First-principles data

Au4InSb3O8 (R-3m, No. 166)
functional: PBEsol
remark: doubtful: the cell and its end members may not have kept one structure
energy of mixing from AuInO2 and AuSbO2 in the R-3m structure: -12.53 meV/atom